formula & symmetry & case & method & remark & result \\
\hline
quartz (silicon dioxide) & P3$_{2}$21 & complex of a B dopant on a Si site and an O vacancy defect, net spin 0 μB at charge +1 and 1 μB at charge 0, in a metastable form at charge +1 & r2SCAN & such energies were too low in their lab check & photon energy of vertical emission on electron capture at charge +1, if radiative 1.11 eV; optical ionization energy (vertical) for electron detrapping from charge 0 6.02 eV; vertical photoluminescence energy for hole capture at charge 0 0.59 eV; Franck-Condon photoionization energy for hole release from charge +1 5.49 eV \\
β-Si$_{3}$N$_{4}$(0001) surface with 6.0 NH$_{2}$/nm² and 6.0 NH/nm² & - & reaction N-H* + SiMe3(OMe) → N-SiMe3* + MeOH (first ligand exchange), 1.50 nm² cell & RPBE//r2SCAN+rVV10 & not checked against measurements & adsorption energy before reaction (negative if bound) 0.22 eV; reaction energy from separated reactants to separated products 0.71 eV; energy change from separated reactants to products still adsorbed on the surface 1.04 eV; product desorption energy -0.33 eV \\
TaF$_{5}$ + HI → TaF$_{4}$I + HF (gas-phase protonolysis) & - & - & ωB97X-D3(BJ) & - & reacting Ta-F bond length in reactant 1 1.85 angstrom; Mayer bond order of the reacting Ta-F bond in the first reactant 1.07; Ta Hirshfeld charge (first reactant) 1.04 e; reacting H-I bond distance in reactant 2 1.61 angstrom; H–I Mayer bond order in the second reactant (reacting bond) 0.99 \\
Si$_{32}$C$_{16}$O$_{48}$H$_{32}$ supercell representing OSG (SiCOH) with one CH$_{2}$ bridge per three oxygen bridges & - & one Xe atom, at one cell's lowest site, centred 3.44 Å from the nearest atom of the undisturbed glass, closest contact Xe to H 3.46 Å & r2SCAN+rVV10 & not checked against measurements; the glass is a bond-switching model & energy of solution from the gas phase (negative if energetically favourable) -0.37 eV; change in zero-point energy on dissolution 0.00 eV \\
Nb(CH$_{3}$)$_{3}$Cl$_{2}$ + HCl → Nb(CH$_{3}$)$_{2}$Cl$_{3}$ + CH$_{4}$ (gas-phase protonolysis) & - & - & transition-state theory with Eckart tunneling on ωB97M-V//ωB97X-D3(BJ) & this method missed its lab check on rates & decadic logarithm of the fraction of reactive collisions in the infinite-pressure limit at 100 °C -10.2; decadic logarithm of the fraction of reactive collisions in the infinite-pressure limit at 200 °C -8.9; decadic logarithm of the fraction of reactive collisions in the infinite-pressure limit at 300 °C -8.0; decadic logarithm of the fraction of reactive collisions in the infinite-pressure limit at 400 °C -7.4 \\
hydrogen interstitial (H_i) in a-In-Ga-Zn-O with In:Ga:Zn = 2:1:2 & - & 161-atom sample no. 7 & HISS + transition-state theory with r2SCAN prefactors & a learned potential made the glass; the activation energy is too high, to judge by measurements & activation energy of the defect diffusion coefficient, charge +1, 100–400 °C 1.55 eV; common logarithm of the pre-exponential diffusion constant D₀ in cm² s⁻¹, charge state +1, 100 to 400 °C -0.7 \\
reaction Mo((CH3)3CN)2Cl* + AlH3Cl* → MoH((CH3)3CN)2Cl* + AlH2Cl* on Mo(110) & - & - & rev-vdW-DF2 & this method puts whole depositions too far uphill; a bond is so stretched that an adsorbate may be little more than its pieces; a ligand is bound by another atom than usual & reaction energy for separately adsorbed reactants and products -0.89 eV \\
a single Rh adatom at an A step (with a square microfacet) of Cu(111) & - & - & PBEsol & the same calculation in r2SCAN+rVV10 missed its lab check on metal adatoms; the adatom is metastable, as it's lower once it enters or rearranges the surface & adsorption energy at the base of the step, with respect to an isolated atom (negative means binding) -5.500 eV \\